First-principles data

| formula | system | method | remark | result |
|---|---|---|---|---|
| amorphous In-Ga-O with In:Ga = 3:1 | In atom (bonded to 5 O; to 6 O without the defect; 2.38 Å from the defect) at an O vacancy holding one H (charge +1; as H on metal; the missing O was bonded to 3 In and 1 Ga; nearest metals Ga at 1.8 Å, In at 2.3 Å, In at 2.4 Å, In at 2.8 Å and In at 3.7 Å) | HSE06 on r2SCAN geometries | such values missed their lab check, which had only other elements; a learned potential made the glass | indium-115 quadrupolar coupling C_Q 205 MHz |
| low-density a-InGaZnO₄ (ρ = 5.24 g/cm³) | In atom (neighbours O at 2.06, 2.07, 2.11 and 2.30 Å; H at 1.79 Å; nearest metal Ga at 3.04 Å; 1.79 Å from the defect) at an O vacancy holding two H (charge +2; as one H on metal and a hydroxyl; the missing O was bonded to 2 In and 2 Zn; nearest metals In at 2.0 Å, In at 2.2 Å, Zn at 2.2 Å, Zn at 2.3 Å and Ga at 3.4 Å) | HSE06 on r2SCAN geometries | such values missed their lab check, which had only other elements; a learned potential made the glass | indium-115 quadrupolar coupling C_Q -154 MHz; electric field gradient asymmetry parameter 0.50 |
| amorphous In-Zn-O with In:Zn = 1:1 | In atom (bonded to 5 O and 1 H; to 6 O without the defect; 2.36 Å from the defect) at an O vacancy holding two H (charge +2; as one H on metal and a hydroxyl; the missing O was bonded to 4 In; nearest metals In at 2.0 Å, In at 2.1 Å, In at 2.4 Å, In at 2.6 Å and In at 3.5 Å) | LAK on r2SCAN geometries | such values missed their lab check, which had only other elements; a learned potential made the glass | indium-115 quadrupolar coupling C_Q 235 MHz |
| amorphous In-Zn oxide (In:Zn = 1:3) | In atom (bonded to 6 O at 2.12 to 2.26 Å), defect-free, quenched sample 4 | HSE06 on r2SCAN geometries | such values missed their lab check, which had only other elements; a learned potential made the glass | indium-115 quadrupolar coupling C_Q 170 MHz |